At the GGA-PBEsol level, Au$_8$Mn$_3$Cu (C2/m) shows a magnetization M of 0.97 μB per atom.
According to PBEsol on HSE06 bands with spin–orbit coupling, ZnMoN2 (P63/mmc) has an isotropic average of the electron mobility at room temperature of 94.19 cm²/Vs, an electron mobility in the ab plane at room temperature of 84.43 cm²/Vs, an electron mobility (∥ c, 300 K) of 113.7 cm²/Vs, an orientation-averaged mobility of holes at room temperature of 68.79 cm²/Vs, a basal-plane hole mobility at room temperature of 69.48 cm²/Vs and a hole mobility along the c axis at room temperature of 67.42 cm²/Vs.
According to HSE, BaMg$_2$AsSb (P3m1) has a calculated bandgap of 1.36 eV.
According to r2SCAN+D3(BJ)-ATM, BaSrOsH6 (F-43m) has an electron band mass of 0.92 mₑ.
According to GAM, SrInO$_6$I (P312) has a hole effective mass (harmonic mean over directions) of 4.729 mₑ, a Hill shear modulus of 39.91 GPa, a VRH-averaged elastic modulus E of 103.1 GPa, an elastic stiffness constant C$_{11}$ of 183.5 GPa and an elastic stiffness constant C$_{12}$ of 89.14 GPa.
At the r²SCAN level, AlCu3 (Pmmm) shows a speed of sound (shear waves, polycrystal) of 2.500 km s⁻¹ and a θ$_D$^el of 364.5 K.
At the MACE-MPA-0 (machine-learned potential) level, CsAlS$_2$ (C2/c) (+2.4% strain applied along the [010] axis) shows a strain-induced change in total energy of 0.857 meV/atom and a uniaxial stress (tension positive) of 0.355 GPa.
At the GGA-PBEsol level, SrBiBS$_4$ (C2/m) ((100) in-plane biaxial strain of -2.4%) shows a softest optical mode frequency at q = 0 (negative if unstable) of 24.36 1/cm, a mean electronic dielectric constant ε$_∞$ of 8.150 and a long-wavelength refractive index n$_∞$ averaged over polarisation directions of 2.855.
According to r2SCAN0, BaMo2O4 (Imma) (remark: doubtful: it relaxed to a cell whose proportions differ from the given one's by over 8%) has a calculated bandgap of 3.88 eV.
According to HSE06+D3(BJ), Mg2SCl2 (P-3m1) has a calculated direct band gap of 5.632 eV.
At the LDA level, In2PN (P-4m2) (remark: doubtful: it includes the strain energy of another functional's geometry) shows a ΔE$_{mix}$ vs. F$\bar{4}$3m InP and F$\bar{4}$3m InN of 149.5 meV/atom.
According to r2SCAN+D3(BJ)-ATM, NaBaSF (P4/nmm) has a static dielectric constant κ of 10.3.